Computed values

1. orthorhombic YAlN2 (Pna21, No. 33), (010) surface, 3.5 Å film: sX-LDA calculated band gap 2.13 eV
2. monoclinic SnGeSi2Se8 (C2, No. 5), neutral selenium-site vacancy (site 3 of 4), 48-atom cell, from the pure elements: DFT (LDA) (remark: doubtful: it includes the strain energy of another functional's geometry) formation energy 1.57 eV
3. hexagonal Sr2PdCuAs2 (P-6m2, No. 187), (11-20) surface, 6.3 Å film: DFT-HSE06 (remark: doubtful) work function 3.69 eV
4. triclinic RaI4 (P-1, No. 2): sX-LDA calculated widest gap near the Fermi level 2.025 eV, calculated gap between filled and empty levels 2.025 eV